| crystal | space group | case | functional | remark | surface energy [J/m2] |
|---|---|---|---|---|---|
| Hg<sub>2</sub>Zn<sub>3</sub>Se<sub>4</sub>Te(010) slab | Imm2, no. 44 | 4.2 Å thick layer | r²SCAN | - | 0.23 |
| Ba<sub>2</sub>AgCu(11-20) slab | R3m, no. 160 | 6.9 Å thick layer | SG4 | doubtful: it includes the strain energy of another functional's geometry | 0.55 |